## CdCON2H4Cl2 (P-1)
r2SCAN+rVV10 results
calculated smallest valence-to-conduction band separation at the same k-point: 4.37 eV

## Mn₂O₁₄P₄Si (No. 15)
r2SCAN+U results
calculated smallest valence-to-conduction band separation at the same k-point: 4.51 eV

## ordered Sr₀.₅Ca₀.₅O (No. 141)
DFT (r2SCAN) results
calculated smallest valence-to-conduction band separation at the same k-point: 3.96 eV

## Ba2MgO3 (C2/c)
DFT (r2SCAN) results
calculated smallest valence-to-conduction band separation at the same k-point: 4.11 eV

## Cu₃In₃O₈ (No. 14)
DFT (r2SCAN) results
calculated smallest valence-to-conduction band separation at the same k-point: 0.73 eV

## Al₂MgTe₄ (No. 82)
r2SCAN+rVV10 results
calculated smallest valence-to-conduction band separation at the same k-point: 2.59 eV
calculated band gap with SOC: 2.32 eV

## KCoO2 (P4/nmm)
r2SCAN+U results
calculated smallest valence-to-conduction band separation at the same k-point: 1.88 eV

## Li3NbO4 (Pmn21)
DFT (r2SCAN) results
calculated smallest valence-to-conduction band separation at the same k-point: 5.95 eV

## Cr₂O₈RbSc (No. 12)
DFT (r2SCAN) results
calculated smallest valence-to-conduction band separation at the same k-point: 2.75 eV

## tetragonal O₃PbV
r2SCAN+U results
calculated smallest valence-to-conduction band separation at the same k-point: 1.86 eV
calculated band gap with SOC: 1.63 eV

## F₁₀FrY₃ (No. 225)
DFT (r2SCAN) results
calculated smallest valence-to-conduction band separation at the same k-point: 7.85 eV
calculated band gap with SOC: 7.29 eV
calculated min. direct gap (incl. SOC): 7.34 eV

## R-niobium pentoxide
DFT (r2SCAN) results
calculated smallest valence-to-conduction band separation at the same k-point: 3.36 eV
experimental value: Nb2O5 (orthorhombic, Pbam): band gap = 3.5 eV

## Ba2Cu2ZrSe5 (C2/m)
r2SCAN+rVV10 results
calculated smallest valence-to-conduction band separation at the same k-point: 0.30 eV

## Ni₂O₄Pd (No. 65)
r2SCAN+U results
calculated smallest valence-to-conduction band separation at the same k-point: 2.11 eV

## technetium tribromide (TcBr₃) (No. 59)
r2SCAN+rVV10 results
calculated smallest valence-to-conduction band separation at the same k-point: 0.48 eV

## Cu3PS4 (I-42m)
DFT (r2SCAN) results
calculated smallest valence-to-conduction band separation at the same k-point: 1.36 eV

## InO₃Sc (No. 148)
DFT (r2SCAN) results
calculated smallest valence-to-conduction band separation at the same k-point: 4.09 eV

## InLuO₃ (No. 185)
DFT (r2SCAN) results
calculated smallest valence-to-conduction band separation at the same k-point: 2.36 eV

## Ba₃MgO₆Rh (No. 167)
DFT (r2SCAN) results
calculated smallest valence-to-conduction band separation at the same k-point: 0.27 eV

## AgCrSnS4 (Imma)
DFT (r2SCAN) results
calculated smallest valence-to-conduction band separation at the same k-point: 0.92 eV
calculated band gap with SOC: 0.91 eV

## F₇MoSr (No. 4)
r2SCAN+U results
calculated smallest valence-to-conduction band separation at the same k-point: 1.69 eV

## K₂Te₃U (No. 12)
r2SCAN+rVV10 results
calculated smallest valence-to-conduction band separation at the same k-point: 0.41 eV
calculated band gap with SOC: 0.32 eV

## γ-lithium iron(III) oxide
r2SCAN+U results
calculated smallest valence-to-conduction band separation at the same k-point: 2.59 eV

## O₁₁P₃RuSi (No. 167)
DFT (r2SCAN) results
calculated smallest valence-to-conduction band separation at the same k-point: 0.78 eV

## indium(III) telluride (In₂Te₃) (No. 44)
r2SCAN+rVV10 results
calculated smallest valence-to-conduction band separation at the same k-point: 0.61 eV
calculated band gap with SOC: 0.53 eV
experimental value: In2Te3 (F-43m): smallest direct gap = 1.14 eV (298 K); In2Te3 (sphalerite, high-temperature, F-43m): band gap = 1.0 eV (298 K, approximate)

## FO₄PW (No. 15)
r2SCAN+U results
calculated smallest valence-to-conduction band separation at the same k-point: 2.35 eV
calculated band gap with SOC: 2.27 eV

## BeCdGe₂P₄ (No. 82)
DFT (r2SCAN) results
calculated smallest valence-to-conduction band separation at the same k-point: 1.53 eV

## Cl₃CuRb₂ (No. 62)
r2SCAN+rVV10 results
calculated smallest valence-to-conduction band separation at the same k-point: 2.46 eV

## lanthanum metaborate (LaB₃O₆) (No. 14)
DFT (r2SCAN) results
calculated smallest valence-to-conduction band separation at the same k-point: 5.03 eV

## corkite (Fe₃H₆O₁₄PPbS)
r2SCAN+U results
calculated smallest valence-to-conduction band separation at the same k-point: 2.68 eV
calculated band gap with SOC: 2.67 eV

## double perovskite CoMnO₆Sm₂
r2SCAN+U results
remark: 4f levels left out
calculated smallest valence-to-conduction band separation at the same k-point: 2.09 eV

## AsRhSe (No. 198)
DFT (r2SCAN) results
calculated smallest valence-to-conduction band separation at the same k-point: 1.52 eV